Computed values

Formula & Space group & Functional & Remark & Energy of mixing from Co2FeNi6 and Co2PtNi6 in the C2/m structure [meV/atom] \\
\hline
Co4FePtNi12 & P-1 & hybrid DFT (HSE06) & doubtful: it includes the strain energy of another functional's geometry & -1.436 \\